Crystal	Space group	System	Functional	Remark	Result
orthorhombic Ba2CuO3	No. 71	Pt dopant on a Cu site (Pt_{Cu}), 1 out of 5	r²SCAN	-	density of states within about 0.4 eV of the Fermi level 0.128 states/eV per atom
monoclinic ordered Sr0.25Ca0.75Zn2	No. 8	neutral Zn vacancy defect (Vac_{Zn}) (site 2 of 4), 36-site supercell	PBEsol	-	density of states within about 0.4 eV of the Fermi level 0.549 states/eV per atom
monoclinic ordered Ga6Te2.5Se0.5S2	No. 10	-	r²SCAN	-	density of states within about 0.4 eV of the Fermi level 0.323 states/eV per atom
tetragonal Ti2NbAl9	No. 139	neutral antisite Al on the Nb sublattice (Al_{Nb}), 48-site supercell	PBEsol	-	density of states within about 0.4 eV of the Fermi level 0.332 states/eV per atom
Fe3Pt	Pm-3n	Ni substituting for Pt, 1 in 8	PBEsol	-	density of states within about 0.4 eV of the Fermi level 0.907 states/eV per atom; spin polarisation near the Fermi level -42.57 %; net spin moment of the cell 67.69 μB; largest spin moment on one atom 2.708 μB
La4YSe5	I4/mmm	Te substituting for Se (next to 6 La), 1 in 25	r2SCAN+SOC	-	density of states within about 0.4 eV of the Fermi level 0.567 states/eV per atom
trigonal NbTi2Si2C5	No. 156	Ge dopant on a C site (Ge_{C}) (next to 3 Si and 1 Ti), 1 out of 15	PBEsol	-	density of states within about 0.4 eV of the Fermi level 0.309 states/eV per atom
tetragonal Ag9Ga2Sn16	No. 107	intermediate defect pair	r2SCAN+SOC	-	density of states within about 0.4 eV of the Fermi level 0.378 states/eV per atom
rhombohedral Fe3Co8Ga5	No. 166	-	r²SCAN	-	density of states within about 0.4 eV of the Fermi level 0.478 states/eV per atom; spin polarisation near the Fermi level -13.79 %; largest spin moment on one atom 2.995 μB
tetragonal ordered TiTa2.5Nb0.5	No. 139	neutral Ta vacancy defect (Vac_{Ta}) (next to 8 Ta), 32-site supercell	r2SCAN-L	-	density of states within about 0.4 eV of the Fermi level 1.433 states/eV per atom
orthorhombic ordered SnCd3Te0.5S0.5Se3	No. 38	-	r²SCAN	-	density of states within about 0.4 eV of the Fermi level 0.143 states/eV per atom; energy of mixing from SnCd3SSe3 and SnCd3TeSe3 in the I4mm structure 0.337 meV/atom
MgZr3N	Pm-3m	-	vdW-DF2	-	density of states within about 0.4 eV of the Fermi level 0.583 states/eV per atom
rhombohedral In3Se4	No. 166	Mg dopant on an In site (Mg_{In}) (3-fold site), 1 out of 12	r²SCAN	-	density of states within about 0.4 eV of the Fermi level 0.129 states/eV per atom
rhombohedral Ba3Fe2O8	No. 166	-	MS-B86bl	doubtful: the average over energy may be far from the value at the Fermi level itself, and can even change the other way	density of states within about 0.4 eV of the Fermi level 0.470 states/eV per atom
monoclinic Zr4Zn2In5	No. 10	neutral Zr vacancy defect (Vac_{Zr}) (13-fold site), 33-site supercell	HSE06	-	density of states within about 0.4 eV of the Fermi level 0.385 states/eV per atom
tetragonal FePt3	No. 123	Ir dopant on a Pt site (Ir_{Pt}) (site 2 of 2), 1 out of 24	r²SCAN	-	density of states within about 0.4 eV of the Fermi level 0.716 states/eV per atom; spin polarisation near the Fermi level 2.75 %; net spin moment of the cell 0.384 μB; largest spin moment on one atom 3.623 μB
cubic ZrRhNiIn	No. 216	Cd dopant on an In site (Cd_{In}), 1 out of 8	HISS	-	density of states within about 0.4 eV of the Fermi level 0.553 states/eV per atom
rhombohedral Ba2IrCu	No. 160	Au dopant on a Cu site (Au_{Cu}), 1 out of 7	PBEsol	-	density of states within about 0.4 eV of the Fermi level 0.678 states/eV per atom
orthorhombic Y3Sn7	No. 65	-	HSE12	-	density of states within about 0.4 eV of the Fermi level 0.321 states/eV per atom
rhombohedral ZrMoN2	No. 148	neutral Zr vacancy defect (Vac_{Zr}) (site 2 of 2), 48-site supercell	HSE06	-	density of states within about 0.4 eV of the Fermi level 0.267 states/eV per atom
tetragonal BaRhIrSn2	No. 129	-	r²SCAN	-	density of states within about 0.4 eV of the Fermi level 0.642 states/eV per atom
MoSi2-type Cr2Al	-	W dopant on a Cr site (W_{Cr}), 1 out of 18	SCAN+rVV10	-	density of states within about 0.4 eV of the Fermi level 0.699 states/eV per atom
monoclinic Sc4BBrCl4	No. 12	-	OFR2	-	density of states within about 0.4 eV of the Fermi level 0.388 states/eV per atom
tetragonal AgCuZnGeTe4	No. 82	-	HSE06	-	density of states within about 0.4 eV of the Fermi level 0.028 states/eV per atom